Calculated properties

Crystal & Space group & System & Functional & Remark & Result \\
\hline
C$_{3}$H$_{5}$N$_{9}$ & P-1 & at 3 GPa & r2SCAN+D3(BJ) & doubtful & orientationally averaged effective hole mass (harmonic average) 4.436 m_0 \\
MgCu$_{2}$F$_{12}$ & P-4m2 & at 0.5 GPa & optB88-vdW & doubtful: the gap is so narrow that the bands may be inverted & orientationally averaged effective hole mass (harmonic average) 1.985 m_0 \\
LiSeO$_{2}$F & P2$_{1}$/m & - & DFT-PBEsol & - & orientationally averaged effective hole mass (harmonic average) 3.295 m_0 \\
CdSbO$_{2}$Cl & C2/m & - & DFT-PBEsol & doubtful & orientationally averaged effective hole mass (harmonic average) 1.579 m_0 \\
LaNiO$_{6}$Br & P312 & - & HISS & not the ground state; doubtful & orientationally averaged effective hole mass (harmonic average) 4.876 m_0 \\
AuInGeSe$_{2}$S$_{2}$ & C2 & -0.8% axial strain in the [100] direction & DFT-PBEsol & - & orientationally averaged effective hole mass (harmonic average) 0.189 m_0; energy difference ΔE with respect to the unstrained lattice 0.449 meV/atom; uniaxial tensile stress (negative in compression) -0.712 GPa \\
NiPbCl$_{6}$ & R-3 & - & DFT-r2SCAN & - & orientationally averaged effective hole mass (harmonic average) 1.430 m_0; arithmetic mean of the Voigt and Reuss shear moduli 11.95 GPa; Young's modulus (Voigt–Reuss–Hill average) 31.47 GPa; stiffness matrix element C11 43.65 GPa; stiffness matrix element C12 15.94 GPa \\
C16H4Br4N4 & P-1 & - & HSE06+D3 & doubtful & orientationally averaged effective hole mass (harmonic average) 1.062 m_0 \\
C31H19N3 & Cc & -0.5% biaxial strain in the (001) plane & r2SCAN+D3(BJ) & doubtful: the cell isn't fully relaxed & orientationally averaged effective hole mass (harmonic average) 4.201 m_0; average of the two in-plane principal stresses (tension taken as positive) -0.012 GPa \\
AlSeCl7 & P1 & - & SG4 & doubtful & orientationally averaged effective hole mass (harmonic average) 6.055 m_0 \\
SrPtF$_{6}$ & Fm-3m & ε$_{biax}$ = +3% in the (001) plane & DFT (LDA) & doubtful & orientationally averaged effective hole mass (harmonic average) 6.668 m_0 \\
ZrTi3O8 & Pm & +2.4% uniaxial strain along [010] & SG4 & - & orientationally averaged effective hole mass (harmonic average) 1.558 m_0; energy difference ΔE with respect to the unstrained lattice 5.683 meV/atom; uniaxial tensile stress (negative in compression) 6.307 GPa \\
Ba$_{4}$CuO$_{5}$ & I4/m & - & DFT-r2SCAN & doubtful & orientationally averaged effective hole mass (harmonic average) 1.797 m_0 \\
strontium orthogermanate (Sr$_{2}$GeO$_{4}$) & Fddd & +1.6% axial strain in the [100] direction & DFT-PBEsol & doubtful & orientationally averaged effective hole mass (harmonic average) 1.857 m_0 \\
Al3GaO4 & C2 & - & MS2 & - & orientationally averaged effective hole mass (harmonic average) 1.093 m_0 \\
C$_{22}$H$_{12}$Se$_{4}$ & P-1 & - & rev-vdW-DF2 & - & orientationally averaged effective hole mass (harmonic average) 2.317 m_0 \\